Crystal	System	Functional	Remark	Ionization potential [eV]
SnSe2	2D sheet	HSE06	-	6.45
MoSeTe	2D sheet, isotropic in-plane strain of -1.5%	AM05	doubtful	4.72
HfZrTiSe6	2D sheet, isotropic in-plane strain of +1.2%	PBEsol	-	5.48
InSbTe3	sheet	PBE+D3(BJ)	doubtful	5.18
As2Se3	sheet, +1.6% uniaxial strain along a shortest lattice vector	HSE06@PBE	-	5.68
Sb2SeTe2	2D sheet, isotropic in-plane strain of +4.8%	r2SCAN	-	5.43
SnGeSSe	2D sheet	AM05	doubtful	4.56
GeSb2S4	2D sheet, uniaxial strain εyy = -1.2%, y in-plane and ⊥ shortest lattice vector	LDA	doubtful	5.28